First-principles data

When an In atom (bonded to 5 O; 3.79 Å from the defect) at an O vacancy holding two H (charge 0; as two H on metals; the missing O was bonded to 1 In and 2 Ga; nearest metals Ga at 2.0 Å, Ga at 2.0 Å, In at 2.4 Å, Zn at 2.9 Å and Zn at 3.0 Å) in amorphous-phase InGaZnO4 is calculated with r2SCAN (remark: not checked against measurements; a learned potential made the glass; with the core hole its sign may differ), the initial-state In 1s binding energy relative to the average for indium in the defect-free film is 0.03 eV and the In 1s binding energy shift without final-state effects, relative to the same atom in the absence of the defect is -0.23 eV.